DFT results

YLiH4 (#11); DFT (r2SCAN); heat of formation: -0.59 eV atom⁻¹
Hf4C3N (#221); DFT (r2SCAN); heat of formation: -1.36 eV atom⁻¹